## Cs2IBr3 [Cm]
PET-OMAD-S (machine-learned potential) results
Voigt–Reuss–Hill shear modulus: 3.18 GPa
Hill-averaged Young's modulus: 8.49 GPa
highest phonon frequency at q = 0 for the cell used in the calculation: 193.9 cm-1
ν (Hill average): 0.334
aggregate compressional wave velocity V<sub>P</sub>: 1.843 km s⁻¹
polycrystalline shear wave velocity: 0.920 km s⁻¹

## In<sub>6</sub>NP<sub>4</sub>As [R3, No. 146]
PET-OMAD-S (machine-learned potential) results
Voigt–Reuss–Hill shear modulus: 30.21 GPa
Hill-averaged Young's modulus: 78.88 GPa
elastic stiffness coefficient c<sub>11</sub>: 111.9 GPa
elastic stiffness coefficient c<sub>12</sub>: 52.51 GPa
elastic stiffness coefficient c<sub>13</sub>: 37.82 GPa
elastic stiffness coefficient c<sub>33</sub>: 129.1 GPa

## ordered LaRuGe<sub>0.5</sub>Si<sub>0.5</sub> [P4mm, No. 99]
MACE-MPA-0 (machine-learned potential) results
Voigt–Reuss–Hill shear modulus: 36.73 GPa
Hill-averaged Young's modulus: 89.07 GPa
elastic stiffness coefficient c<sub>11</sub>: 158.9 GPa
elastic stiffness coefficient c<sub>12</sub>: 67.23 GPa
elastic stiffness coefficient c<sub>13</sub>: 21.99 GPa
elastic stiffness coefficient c<sub>33</sub>: 42.26 GPa

## NdSc<sub>3</sub>O<sub>8</sub> (neodymium scandium oxide) [Cm, No. 8]
SevenNet-0 (machine-learned potential) results
Voigt–Reuss–Hill shear modulus: 40.22 GPa
Hill-averaged Young's modulus: 109.3 GPa
highest phonon frequency at q = 0 for the cell used in the calculation: 747.7 cm-1
ΔH<sub>mix</sub> relative to ScO<sub>2</sub> (C2/m) and NdO<sub>2</sub> (C2/m): 29.74 meV atom⁻¹
ν (Hill average): 0.358
aggregate compressional wave velocity V<sub>P</sub>: 6.203 km s⁻¹

## SrRuNiO6 [P312]
SevenNet-l3i5 (machine-learned potential) results
Voigt–Reuss–Hill shear modulus: 38.41 GPa
Hill-averaged Young's modulus: 101.8 GPa
elastic stiffness coefficient c<sub>11</sub>: 187.8 GPa
elastic stiffness coefficient c<sub>12</sub>: 96.36 GPa
elastic stiffness coefficient c<sub>13</sub>: 57.01 GPa
elastic stiffness coefficient c<sub>33</sub>: 117.1 GPa

## ordered Ca<sub>3</sub>Sn<sub>0.5</sub>Si<sub>0.5</sub>O [Pmma, No. 51]
SevenNet-l3i5+D3(BJ) (machine-learned potential) results
Voigt–Reuss–Hill shear modulus: 39.70 GPa
Hill-averaged Young's modulus: 100.7 GPa
highest phonon frequency at q = 0 for the cell used in the calculation: 361.6 cm-1
ν (Hill average): 0.268
aggregate compressional wave velocity V<sub>P</sub>: 6.166 km s⁻¹
polycrystalline shear wave velocity: 3.471 km s⁻¹

## Mn-Fe-Co compound Mn<sub>3</sub>FeCo<sub>4</sub> [Pmm2, No. 25]
MEAM (force field) results
Voigt–Reuss–Hill shear modulus: 56.11 GPa
Hill-averaged Young's modulus: 152.3 GPa
highest phonon frequency at q = 0 for the cell used in the calculation: 296.9 cm-1
ΔH<sub>mix</sub> relative to Mn<sub>3</sub>Fe<sub>5</sub> (Pmm2) and Mn<sub>3</sub>Co<sub>5</sub> (Pmm2): -36.25 meV atom⁻¹
ν (Hill average): 0.357
aggregate compressional wave velocity V<sub>P</sub>: 5.552 km s⁻¹

## ZnCdMgSeS<sub>2</sub> [C2, No. 5]
PET-OMat-S (machine-learned potential) results
Voigt–Reuss–Hill shear modulus: 21.23 GPa
Hill-averaged Young's modulus: 56.37 GPa
highest phonon frequency at q = 0 for the cell used in the calculation: 342.6 cm-1
ΔH<sub>mix</sub> relative to MgCdZnS<sub>3</sub> (Imm2) and MgCdZnSe<sub>3</sub> (Imm2): 1.206 meV atom⁻¹
ν (Hill average): 0.327
aggregate compressional wave velocity V<sub>P</sub>: 4.579 km s⁻¹